Calculated properties

crystal & space group & functional & result \\
\hline
orthorhombic nickel orthoarsenate & - & HSE & frequency of the highest optical mode at Γ calculated with the HSE06 hybrid functional, neglecting LO–TO splitting 876 cm^-1; maximum IR mode intensity calculated with HSE06 1200 km/mol per formula unit; volume-normalised total infrared band strength at the HSE06 level 53.76 km/mol per Å³; relative contribution of the most intense peak to the total infrared intensity at the HSE06 level 16 % \\
Cu$_{2}$GaAlSe$_{2}$S$_{2}$ & C2 & HSE & frequency of the highest optical mode at Γ calculated with the HSE06 hybrid functional, neglecting LO–TO splitting 421 cm^-1; maximum IR mode intensity calculated with HSE06 439 km/mol per formula unit; volume-normalised total infrared band strength at the HSE06 level 12.48 km/mol per Å³; relative contribution of the most intense peak to the total infrared intensity at the HSE06 level 22 % \\
CdGaAsS & R3m & HSE & frequency of the highest optical mode at Γ calculated with the HSE06 hybrid functional, neglecting LO–TO splitting 314 cm^-1; maximum IR mode intensity calculated with HSE06 389 km/mol per formula unit; volume-normalised total infrared band strength at the HSE06 level 11.95 km/mol per Å³; relative contribution of the most intense peak to the total infrared intensity at the HSE06 level 34 % \\
Sb$_{4}$S$_{3}$ & Pnma & HSE06+D3 & frequency of the highest optical mode at Γ calculated with the HSE06 hybrid functional, neglecting LO–TO splitting 350 cm^-1; relative contribution of the most intense peak to the total infrared intensity at the HSE06 level 19 %; maximum IR mode intensity calculated with HSE06 354 km/mol per formula unit; volume-normalised total infrared band strength at the HSE06 level 9.77 km/mol per Å³ \\